DFT results

## Mo/1T-SnS2 monolayer with one upper-face S monovacancy (one Mo atom, no substrate)
HSE06+rVV10 on r2SCAN+rVV10 geometries results
remark: not checked against measurements
trans-sheet penetration energy barrier measured from the deepest adsorption or binding site: 1.89 eV

## isolated Ta atom on free-standing monolayer 1H-MoS2 with one ring bounded by three vacant S columns
RPBE on r2SCAN+rVV10 geometries results
remark: not checked against measurements; leaving the opening costs more; at its deepest site the atom has taken the place of one Mo, which it pushed off
trans-sheet penetration energy barrier measured from the deepest adsorption or binding site: 2.27 eV

## Ir adatom on free-standing graphene with a hexavacancy (one six-membered ring missing) whose 6 rim atoms are replaced by O
r2SCAN+rVV10 results
remark: not checked against measurements; assumes that the spin changes freely; a lower state that displaces an atom of the sheet isn't counted
trans-sheet penetration energy barrier measured from the deepest adsorption or binding site: 1.65 eV

## one zirconium atom on free-standing monolayer 1H-MoSe2 with oxygen in place of one selenium of the upper face
rev-vdW-DF2 on r2SCAN+rVV10 geometries results
remark: not checked against measurements; the top is a crossing of two electronic states; the highest hop lies on one face, not in the crossing; a lower state that displaces an atom of the sheet isn't counted
trans-sheet penetration energy barrier measured from the deepest adsorption or binding site: 1.98 eV

## Zr adatom on free-standing 1L 1H-MoTe2 with one V_Mo point defect
r2SCAN+rVV10 results
remark: not checked against measurements; leaving the opening costs more
trans-sheet penetration energy barrier measured from the deepest adsorption or binding site: 6.43 eV